tetragonal InGaTeO6 (space group P42nm, #102) by the Wannier-Mott model (on r2SCAN's masses and permittivity) (remark: by the Wannier-Mott model) => calculated binding energy of the exciton associated with the optical gap 0.17 eV